Calculated properties

Q: What does r2SCAN on HSE06 geometries give for Na on Al's site in wurtzite AlN in P63mc (charge -1, spin 1/2, about Cs symmetry, nucleus: Al with 4 N at 1.81 to 1.91 Å, 5.12 Å from the atom with the most spin, mean of 2 alike) (remark: the isotropic part lacks core polarization)?
A: The isotropic ²⁷Al hyperfine coupling a is -2.08 MHz and the axial ²⁷Al hyperfine coupling b (A∥ = a + 2b) is 0.38 MHz.

Q: What does HSE06 give for C on O's site next to Y on Al's site in α-Al2O3 in R-3c (charge 0, spin 1, about C1 symmetry, nucleus: Al with 5 O at 1.86 to 1.99 Å and 1 C at 1.96 Å, 1.96 Å from the atom with the most spin) (remark: the isotropic part lacks core polarization)?
A: The isotropic ²⁷Al hyperfine coupling a is 19.4 MHz and the axial ²⁷Al hyperfine coupling b (A∥ = a + 2b) is 4.75 MHz.